Calculated properties

Q: What does r²SCAN give for Nb3Mo2 (space group No. 139)?
A: The bare conduction-electron plasma energy E_p is 7.44 eV, the minimum Drude plasma frequency over polarization directions is 6.61 eV, the energy of the lowest plasmon mode is 11.03 eV, the −ε_1/ε_2 at 633 nm is 0.12, the total solar absorptance of an opaque surface is 32 % and the daylight transmission at 10 nm thickness is 16 %.

Q: What does r²SCAN give for MnGa2AlS6 (space group C2/c)?
A: The bulk-to-shear modulus ratio is 2.04, the longitudinal elastic wave velocity (v_l) is 6.09 km s⁻¹, the S-wave velocity V_S is 3.32 km s⁻¹, the average elastic wave velocity v_m is 3.70 km s⁻¹, the Debye characteristic temperature is 412 K and the κ_ph,min is 0.99 W/(m·K).

Task: estimate the r²SCAN result for Zr4Co4Si7 (space group No. 139).
Answer: first-neighbor distance r(Co–Si) 2.36 Å, NN Si–Si separation 2.37 Å and first-neighbor distance r(Zr–Si) 2.71 Å

Task: estimate the r²SCAN result for Li8N2Se (space group No. 109).
Answer: number of 2p electrons per nitrogen atom in filled states 5.0, occupied N 2p band center relative to the valence band maximum -0.98 eV, number of 4p electrons per selenium atom in filled states 5.3 and occupied Se 4p band center relative to the valence band maximum -2.80 eV

Q: What does r²SCAN+rVV10 give for NaP2Po (space group No. 11)?
A: The number of 3p electrons per phosphorus atom in filled states is 3.4, the occupied P 3p band center relative to the valence band maximum is -4.36 eV, the number of 6p electrons per polonium atom in filled states is 4.4 and the occupied Po 6p band center relative to the valence band maximum is -1.77 eV.

Q: What does r²SCAN give for Mn5AuS8 (space group No. 216)?
A: The Mn 3d partial density of states at the Fermi level per eV per Mn atom is 0.46, the Au 5d partial density of states at the Fermi level per eV per Au atom is 0.22 and the S 3p partial density of states at the Fermi level per eV per S atom is 0.43.

Q: What does r²SCAN+rVV10 give for Cu2SiTe4 (space group No. 121)?
A: The V_zz(Cu) is 0.05 ×10²¹ V/m², the EFG asymmetry (Cu) is 0.00, the unsigned quadrupole coupling constant (QCC) of Cu is 0.252 MHz, the highest Cu NQR frequency is 0.126 MHz, the V_zz(Si) is 0.07 ×10²¹ V/m² and the EFG asymmetry (Si) is 0.00.

Task: estimate the r²SCAN result for SrNi2As2 (space group No. 139).
Answer: imaginary part of the dielectric constant due to interband transitions at 0.5 eV 42, imaginary part of the dielectric constant due to interband transitions at 0.75 eV 44, imaginary part of the dielectric constant due to interband transitions at 1 eV 22, imaginary part of the dielectric constant due to interband transitions at 1.25 eV 12, imaginary part of the dielectric constant due to interband transitions at 1.5 eV 9.6 and imaginary part of the dielectric constant due to interband transitions at 2 eV 7.9

Task: estimate the r²SCAN + spin-orbit coupling result for CuScSnSe3 (space group P21/m).
Answer: Δ_SO 0.13 eV, valence-band spin splitting Δ_v 0.00 meV, valence-band spin-splitting constant 0.00 eV Å, conduction-electron spin splitting 0.00 meV and coefficient α of the linear-in-k spin splitting in the conduction band 0.00 eV Å

Task: estimate the r²SCAN+rVV10 shifted to the HSE06 gap result for C12H12Br4CuN2 (space group No. 2).
Answer: index of refraction at 44° to the b-axis for a wavelength of 589 nm 1.78, principal index of refraction at λ = 589 nm with vibration direction 32° from c 1.89 and n(589 nm) at 38° from the a axis 2.00

Q: What does r²SCAN give for Y5Ir2Sb (space group No. 140)?
A: The bulk modulus B is 69 GPa.

Q: What does r²SCAN+rVV10 give for monoclinic K2TeBr6 (space group P21/c)?
A: The hole effective mass at 7 degrees from the direction perpendicular to the ab plane is 1.1 mₑ, the m_h* (∥ b) is 3.7 mₑ and the m* of holes at 7° from the a-axis is 4.2 mₑ.

Task: estimate the r²SCAN result for AgInSnS4 (space group No. 74).
Answer: occupied Sn 5s band center relative to the valence band maximum -7.82 eV, number of 5p electrons per tin atom in filled states 1.9, number of 3p electrons per sulfur atom in filled states 4.7 and occupied S 3p band center relative to the valence band maximum -2.53 eV

Q: What does r²SCAN give for YFeSi2 (space group No. 11)?
A: The elastic stiffness constant C11 is 245 GPa, the elastic stiffness constant C12 is 75.0 GPa, the elastic stiffness constant C13 is 35.7 GPa, the elastic stiffness constant C22 is 227 GPa, the elastic stiffness constant C23 is 66.4 GPa and the elastic stiffness constant C33 is 209 GPa.

Task: estimate the r²SCAN+rVV10 result for CaSbTe2 (space group P4/mmm).
Answer: first-neighbor distance r(Ca–Te) 3.15 Å and first-neighbor distance r(Sb–Te) 3.15 Å

Q: What does r²SCAN shifted to the HSE06 gap give for BaAl2GeO6 (space group No. 15)?
A: The direct-transition absorption onset at α = 1 × 10⁴ cm⁻¹ is 6.29 eV, the computed excess of the optical onset over the energy gap is 0.44 eV, the direct-transition absorption onset at α = 10 × 10⁴ cm⁻¹ is 7.05 eV, the absorption coefficient at 589 nm from direct transitions is 0.00 per μm and the ideal PCE at 0.5 μm absorber thickness (direct transitions only) is 0.0 %.